Computed values

Formula & Method & Remark & Energy of the surface-bond-breaking configuration relative to the lowest-energy intact configuration [eV] \\
\hline
cluster of 2 magnesium atoms on a bare (10-10)-oriented wurtzite ZnO substrate & r2SCAN+rVV10 & this method missed its lab check; reactions weren't searched for, so a lower one may exist & -0.23 \\